Simulation summary

A Ga atom (with a share of the trapped electrons; neighbours O at 1.90, 1.91, 2.09 and 2.21 Å; nearest metal In at 2.65 Å; 1.59 Å from the defect) at an O vacancy (charge 0; the missing O was bonded to 1 In and 2 Ga; nearest metals In at 1.5 Å, Ga at 1.6 Å, Ga at 2.4 Å, Zn at 2.7 Å and In at 3.4 Å) in amorphous In-Ga-Zn oxide (In:Ga:Zn = 3:1:1) was studied in DFT (r2SCAN) (remark: a learned potential made the glass), where its gain of s electrons in the atom's sphere (relative to the same atom without the defect) equals 0.07.

A Ga atom (with a share of the trapped electrons; neighbours O at 1.89, 1.95 and 1.97 Å; nearest metal Ga at 2.52 Å; 1.97 Å from the defect) at an O vacancy holding one H (charge -1; as H on metal; the missing O was bonded to 1 In and 2 Ga; nearest metals Ga at 1.3 Å, Ga at 2.0 Å, In at 2.2 Å, Ga at 3.5 Å and Ga at 3.6 Å) in amorphous In-Ga-O with In:Ga = 1:5 was studied in DFT (r2SCAN) (remark: a learned potential made the glass; metals trap two of the electrons, and in HSE06 such forms are almost never as stable as charge +1), where its gain of s electrons in the atom's sphere (relative to the same atom without the defect) equals 0.17.

An In atom (with a share of the trapped electrons; neighbours O at 2.15, 2.21 and 2.22 Å; nearest metal Ga at 2.69 Å; 3.52 Å from the defect) at interstitial H (charge -1; as a hydroxyl; nearest metals Ga at 2.6 Å, Ga at 2.6 Å, In at 2.6 Å, Ga at 2.6 Å and In at 2.7 Å) in amorphous oxide with a metal composition of In:Ga:Zn = 3:2:1 was studied in DFT (r2SCAN) (remark: a learned potential made the glass; it may ionize in a larger cell; metals trap two of the electrons, and in HSE06 such forms are almost never as stable as charge +1), where its gain of s electrons in the atom's sphere (relative to the same atom without the defect) equals 0.20.

An In atom (with a share of the trapped electrons; neighbours O at 2.16, 2.19, 2.20 and 2.30 Å; nearest metal In at 2.77 Å; 4.82 Å from the defect) at interstitial H (charge -1; as a hydroxyl; nearest metals In at 2.4 Å, In at 2.5 Å, In at 2.5 Å, In at 2.6 Å and Ga at 3.0 Å) in amorphous In-Ga-O with In:Ga = 2:1 was studied in DFT (r2SCAN) (remark: a learned potential made the glass; metals trap two of the electrons, and in HSE06 such forms are almost never as stable as charge +1; includes a lasting rearrangement of the glass), where its gain of s electrons in the atom's sphere (relative to the same atom without the defect) equals 0.13.